DFT results

In₇As₃Sb₄ in Cm, neutral Vac_{In} (site 6 of 7), calculated in a cell of 42 atoms by CAM-B3LYP → calculated electronic gap between occupied and empty levels 0.000 eV, maximum local spin moment 0.113 μ_B
Cu2HgSnTe4 in I-42m, Ge substituting for Te, 1 in 16 by r²SCAN → calculated electronic gap between occupied and empty levels 0.000 eV
ordered Sn₀.₈Ge₀.₂Se₂ in P-3m1, Sb_{Sn} (site 2 of 2), sublattice concentration 1/12 by r2SCAN+D3(BJ) → calculated electronic gap between occupied and empty levels 0.000 eV
WCu₂O₅ in C2/m by HSE12 → calculated electronic gap between occupied and empty levels 3.912 eV, maximum local spin moment 0.798 μ_B